Calculated properties

Co2ZrGe2 (space group I4/mmm), (110) in-plane biaxial strain of -1.6% by HSE03 -> atomic volume 13.9 Å^3/atom